Task: estimate the PBEsol on HSE06 geometries result for a manganese–lithium defect pair (Mn_{Ga}–Liᵢ) in wurtzite GaN (charge 0, spin 5/2, about Cs symmetry, nucleus: Mn with 4 N at 1.99 to 2.15 Å and 1 Li at 2.31 Å, part of the defect and with the most spin) (remark: not checked against measurements).
Answer: nuclear quadrupole coupling constant of ⁵⁵Mn -39.9 MHz